First-principles data

monoclinic ZrO2 [P21/c], +6.75% shear strain between [100] and [010] by vdW-DF2 -> electron effective mass m* 2.18 m_0